InAlTe3 in Cc, (010) surface, 19.3 Å film by PBEsol -> IP 4.99 eV
Pt3MnO8, chromium dopant on a platinum site in a sheet, 1 in 9 by LDA+U -> IP 7.41 eV
Al6TeSe5, 2D sheet by WC -> IP 5.27 eV
NbYN2 (100) in Pnma, 8.4 Å film by HSE06 (remark: doubtful: this k-mesh is coarse for a metal) -> IP 3.99 eV
Cd3ZnS4 in R3m, (11-20) surface, 8.1 Å film by r2SCAN -> IP 6.29 eV
Hg4BeTe5 (010) in Cm, 4.5 Å film by r2SCAN -> IP 5.31 eV
Tl2KBr3 (010) in Immm, 9.8 Å film by HSE06 -> IP 6.08 eV
ZnHgSeTe (100) in Pmn21, 8.5 Å film by r2SCAN -> IP 5.48 eV
LaH2Cl in R-3m, 2D sheet, 3 layers by rVV10 -> IP 6.42 eV
CdHgZn3Se5 in Imm2, (100) surface, 8.2 Å film by HSE03 -> IP 5.86 eV
α-PbO2-type MgF2 (010), 8.3 Å film by HSE06 -> IP 10.19 eV
Ca2AsI (11-20) in R-3m, 8.7 Å film by AM05 -> IP 3.56 eV